We ran B2GP-PLYP-D3(BJ)//ωB97X-D3(BJ) on gaseous SeMe(NEt2) (name: (diethylamido)(methyl)selenium) (remark: not checked against measurements; the ion is at best metastable) and found that its IP_ad is 7.07 eV.
We ran ωB97M-V//ωB97X-D3(BJ) on gaseous WCl5(NiPr2) (name: pentachloro(diisopropylamido)tungsten) (remark: not checked against measurements; the ion is at best metastable) and found that its IP_ad is 8.53 eV.
We ran ωB97M-V//ωB97X-D3(BJ) on gaseous Ge(dmae) (name: (2-dimethylaminoethoxo)germanium) (remark: not checked against measurements) and found that its IP_ad is 5.24 eV.
We ran ωB97M-V//ωB97X-D3(BJ) on gaseous PdCl2(tmeda) (name: dichloro(tetramethylethylenediamine)palladium) (remark: not checked against measurements) and found that its IP_ad is 8.16 eV, its vertical electron affinity EA_v is 0.37 eV, its adiabatic electron affinity Eea is 1.44 eV and its vertical electron detachment energy of the anion is 2.37 eV.
We ran PBE0-D3(BJ)//ωB97X-D3(BJ) on gaseous Cu(hfac)2 (name: bis(hexafluoroacetylacetonato)copper) (remark: not checked against measurements; a ground state's spin is unsure) and found that its IP_ad is 9.44 eV.
When gaseous MnCp(CO)2(NH3) (name: amminedicarbonyl(cyclopentadienyl)manganese) is calculated with r²SCAN-D4//ωB97X-D3(BJ) (remark: not checked against measurements; the double hybrid and the other functionals disagree), the IP_ad is 6.46 eV and the adiabatic EA (anion relaxes to weakly associated fragments) is 0.71 eV.
We ran ωB97M-V//ωB97X-D3(BJ) on gaseous Cu(dmae) (name: (2-dimethylaminoethoxo)copper) (remark: not checked against measurements) and found that its IP_ad is 7.10 eV.
We ran PBE0-D3(BJ)//ωB97X-D3(BJ) on gaseous InCl2(NiPr2) (name: dichloro(diisopropylamido)indium) (remark: not checked against measurements; the ion is at best metastable) and found that its IP_ad is 7.42 eV.